Task: estimate the GGA-PBE result for ordered InP0.5As0.25Sb0.25 in R3m (remark: without LO-TO splitting).
Answer: highest zone-center phonon 297 cm-1

Q: What does PET-OMAD-S (machine-learned potential) give for YSc2AlN4 in R3m?
A: The bulk modulus is 196 GPa.